DFT results

At the optB88-vdW//rev-vdW-DF2 level, AlH3(N(CH3)3) adsorbed on Al-terminated D023-ZrAl3(110) (remark: the same calculation in rev-vdW-DF2 missed its lab check on binding energies; some starts fell apart, so it may be short-lived) shows an adsorption Gibbs free energy ΔG_ads(T, p) at T = 200 °C and p = 10 Pa, harmonic approximation of -0.33 eV, an adsorption Gibbs free energy ΔG_ads(T, p) at T = 300 °C and p = 10 Pa, harmonic approximation of -0.06 eV and an adsorption Gibbs free energy ΔG_ads(T, p) at T = 400 °C and p = 10 Pa, harmonic approximation of 0.21 eV.

According to rev-vdW-DF2, RhCl3(ads) on Rh(100) (remark: this method missed its lab check on binding energies; a pose with a barely broken bond is lower; some starts fell apart, so it may be short-lived) has an adsorption Gibbs free energy ΔG_ads(T, p) at T = 200 °C and p = 10 Pa, harmonic approximation of -3.69 eV, an adsorption Gibbs free energy ΔG_ads(T, p) at T = 300 °C and p = 10 Pa, harmonic approximation of -3.39 eV and an adsorption Gibbs free energy ΔG_ads(T, p) at T = 400 °C and p = 10 Pa, harmonic approximation of -3.10 eV.

According to optB88-vdW//rev-vdW-DF2, CH3CH(CH3)CH(CH3)CH3 adsorbed on RuAl(110) exposing both Al and Ru atoms (remark: the same calculation in rev-vdW-DF2 missed its lab check on binding energies) has an adsorption Gibbs free energy ΔG_ads(T, p) at T = 200 °C and p = 10 Pa, harmonic approximation of 0.33 eV, an adsorption Gibbs free energy ΔG_ads(T, p) at T = 300 °C and p = 10 Pa, harmonic approximation of 0.58 eV and an adsorption Gibbs free energy ΔG_ads(T, p) at T = 400 °C and p = 10 Pa, harmonic approximation of 0.83 eV.